Calculations on a (10-10) film of MgLaCu2 (about 8 Å thick) with DFT (LDA) yield a density of states within about 0.2 eV of the Fermi level of 0.701 states/eV per atom.

Calculations on SrAcO2I (I4mm) with DFT-r2SCAN yield a lattice constant a of 4.307 Å and a lattice constant c of 13.92 Å.